Within HSE06, the (100) facet of Ca₃N₂ (C2/m) (slab thickness = 4.9 Å) is found to have an electron affinity of 2.11 eV.